Crystal, Symmetry, System, Method, Remark, Result
hydrolytic Si–N scission mediated by aqueous NH3 in a Si(NH2)(OH)2-N(SiH3)2 cluster representing silicon nitride, -, "1 M etchant, 3 more waters treated explicitly, associative channel", ωB97M-V/SMD//B3LYP-D4, this method missed its lab check, electronic energy of INT3 (adduct) relative to the separated reactants -11.5 kJ mol⁻¹; electronic energy of the fourth transition state relative to the separated reactants (Si-N breaks and H transfer) -11.0 kJ/mol; electronic energy ΔE of the product complex referenced to the free reactants -98.0 kJ mol⁻¹
CaF2, Fm-3m, "(1 0 0) face, fluorite-type structure, 16.3 Å slab, relaxed in the 1×1 cell, a cut that shares one atomic plane's atoms between the two sides, with F outermost on both sides, for the outermost F atom", r2SCAN meta-GGA, may depend on the slab's thickness, out-of-plane displacement Δz from the bulk site (positive outward) -0.25 Å; in-plane displacement from the bulk position 0.00 Å; Bader effective charge Q -0.84 e; minimum F-Ca distance 2.2 Å
"acetylacetone (enol) adsorbed on fluorinated wurtzite ZnO(0001), with 5.6 bridging F per nm²", -, "adsorbed without dissociation, 0.92/nm²", rev-vdW-DF2//r2SCAN+rVV10, not checked against measurements; the slab has an unscreened polarization field; a bond of the surface opens, "electronic adsorption energy ΔE_ads, exothermic negative -1.49 eV"
the aqueous cleavage of the Si-As bond of SiH2(OH)-AsH2 (a cluster model of arsenic-doped silicon) by water (helped by H3PO4), -, "3 further explicit waters, etchant at 1 mol/L, direct path with no adduct", ωB97M-V/SMD//B3LYP-D4, this method missed its lab check; the change with temperature is unreliable, Gibbs energy of activation at 80 °C taken as the largest increase from the reactants or any preceding minimum 94.2 kJ mol⁻¹; decadic logarithm of the Eyring–Polanyi rate per bond in s⁻¹ at 80 °C with etchant at 1 mol dm⁻³ -1.1; Gibbs energy of activation at 160 °C taken as the largest increase from the reactants or any preceding minimum 109.9 kJ mol⁻¹; decadic logarithm of the Eyring–Polanyi rate per bond in s⁻¹ at 160 °C with etchant at 1 mol dm⁻³ -0.3
diamond-cubic Ge, -, "In_Ge–In_Ge, at the measured lattice, charge 0, atom: Ge with 3 Ge at 2.43 to 2.46 Å and 1 In at 2.54 Å, 2.5 Å from the defect", PBEsol ΔSCF on r2SCAN geometries, such values missed their lab check; one k-point can split like atoms by about 0.3 eV, Ge 2p binding energy shift with respect to the pristine bulk -0.33 eV
4H-SiC, P6_3mc, "F_i–Va_Si, 4H polytype, charge -3, Cs symmetry, atom: the defect's F, with 1 C as neighbours", r2SCAN meta-GGA, -, maximum eigenvalue of the atom's 3×3 on-site Hessian block (all other atoms frozen) 33.9 eV/Å²; on-site force constant along the intermediate principal axis (all other atoms fixed) 3.93 eV/Å²; on-site force constant along the softest direction (all other atoms fixed) 2.66 eV/Å²
amorphous In-Ga mixed oxide with a molar In-to-Ga ratio of 1:1, -, "Ga atom (bonded to 4 O; to 5 O without the defect; 2.55 Å from the defect) at an O vacancy (charge 0; the missing O was bonded to 1 In and 2 Ga; nearest metals Ga at 1.5 Å, In at 1.6 Å, Ga at 2.6 Å, Ga at 3.3 Å and In at 3.4 Å)", r2SCAN meta-GGA, such values missed their lab check; a learned potential made the glass, gallium-71 quadrupolar coupling C_Q 29.4 MHz; asymmetry η_Q of the quadrupole coupling tensor 0.60
gaseous PtI4, -, name: platinum tetraiodide, G0W0@ωB97X-D3(BJ)//ωB97X-D3(BJ), not checked against measurements, "ionisation energy of occupied level 1, counted from the highest, degenerate levels grouped 8.9 eV; ionisation energy of occupied level 2, counted from the highest, degenerate levels grouped 9.0 eV; ionisation energy of occupied level 3, counted from the highest, degenerate levels grouped 9.1 eV; ionisation energy of occupied level 4, counted from the highest, degenerate levels grouped 9.3 eV; ionisation energy of occupied level 5, counted from the highest, degenerate levels grouped 9.3 eV; ionisation energy of occupied level 6, counted from the highest, degenerate levels grouped 9.5 eV"
Ta at the Σ9 symmetric tilt grain boundary with [1-10] tilt axis and (114) habit plane in fcc Cu, -, A = 1.08 nm² per solute, RPBE, only its sign in r2SCAN was checked against measurements, "Rice-Wang strengthening energy per solute atom (positive = strengthening, negative = embrittling), solute in its most stable site on either fracture surface 0.32 eV"
Mo(110) slab with a p(2×1) array of O adatoms in threefold-coordinated hollows (½ monolayer), -, "O atom (in C11H19O2; bonded to C, and to 2 Mo of the surface; one of 2 alike) of reacted 2,2,6,6-tetramethyl-3,5-heptanedione (enol) (split into C11H19O2 (on Mo) and H (on O)), surface concentration Γ = 0.55 nm⁻²", RPBE ΔSCF on r2SCAN+rVV10 geometries, not checked against measurements; other products may be lower, "core-level O 1s binding-energy shift (relative to O bonded to C in gaseous Hthd, after adding the adsorbate-free surface's work function) 0.15 eV"
amorphous Si3N4 with 4.3 NH2/nm² and 4.3 NH/nm², -, "band of the symmetric N-C stretch of CH3 bonded to N (the lower in wavenumber of 2 such; one mode per cell) at the reacting site after the step N-H* + Hf(NMe2)4 → N-Hf(NMe2)3* + HNMe2, simulation cell of 1.2 nm²", DFT (PBEsol), "such values missed their lab check in r2SCAN+rVV10; one small patch, and a learned potential made the glass; the product may have lower forms", harmonic normal-mode frequency 890 cm⁻¹
amorphous In-Ga-Zn-O (In:Ga:Zn = 3:2:1), -, "O atom (bonded to 1 Ga and 2 Zn; 3.75 Å from the defect) at an O vacancy holding two H (charge +2; as one H on metal and a hydroxyl; the missing O was bonded to 3 In and 1 Ga; nearest metals In at 2.1 Å, In at 2.2 Å, Ga at 2.4 Å, In at 2.4 Å and Ga at 3.7 Å)", LAK on r2SCAN geometries, such values missed their lab check; a learned potential made the glass, ¹⁷O C_Q 5.04 MHz